Calculated properties

According to RPBE//r2SCAN+rVV10, the reaction Si3H8(g) → SiH(SiH3)2* + H* (dissociative adsorption) at two neighbouring atoms of a step's edge (bare Si and bare Si) on otherwise H-terminated Si(001)-(2×1) with nonrebonded SB steps (4.73 nm² cell) (remark: r2SCAN+rVV10 missed its lab check on barriers; a spin crossing wasn't calculated; its electronic state is in doubt) has an activation barrier (from the adsorbed state) of 0.24 eV, a transition-state energy (relative to the separated reactants) of 0.73 eV, a reverse barrier (from an intermediate) of 2.13 eV and an overall barrier (largest rise from any state to a later one) of 0.73 eV.

According to HSE06-D3(BJ)//r2SCAN+rVV10, the etch step (*NH)SiF3 + HCl(g) → *NH2 + SiClF3(g) (HCl breaking the last Si-N back bond) on α-cristobalite SiO2(101) at a single-silanol coverage of 4.9 groups/nm² (1.63 nm² cell) (remark: r2SCAN+rVV10 missed its lab check on barriers; a higher saddle may lie on the way; the reference surface relaxed to a lower form; the saddle covers only a later part of the step) has an activation barrier (from the adsorbed state) of 0.25 eV, a transition-state energy (relative to the separated reactants) of -0.16 eV and an overall barrier (largest rise from any state to a later one, desorption included) of 0.45 eV.

According to rev-vdW-DF2//r2SCAN+rVV10, the etch step Br2(g) → Br (on a further Ge) + Br (on a further Ge), with the surface's Ge-Ge and Ge-Ge parted, and Ge-F formed, and Ge-F parted (the first reaction of Br2 near the Ge-Ge back bond of (*Ge)GeF3; once the site has reacted with 2 F2) on Ge(111) whose top-layer Ge atoms each carry one F (1.25 nm² cell) (remark: r2SCAN+rVV10 missed its lab check on barriers; an adsorbed atom starts beneath the surface; another bond may react more easily) has an activation barrier (from the adsorbed state) of 0.75 eV, a transition-state energy (relative to the separated reactants) of 0.51 eV, a reverse barrier of 1.32 eV and an overall barrier (largest rise from any state to a later one) of 0.75 eV.

At the rev-vdW-DF2//r2SCAN+rVV10 level, the etch step (*N)3Si(NH2) + HCl(g) → (*N)3SiCl + NH3(g) (HCl replacing NH2) on β-Si3N4(10-10) with NH2 and NH coverages of 4.5 and 4.5 nm⁻² (1.32 nm² cell) (remark: r2SCAN+rVV10 missed its lab check on barriers; a higher saddle may lie on the way; a lower path may exist; a proton is already shared or passed in the adsorbed state; the saddle covers only a later part of the step) shows an activation barrier (from the adsorbed state) of 1.28 eV.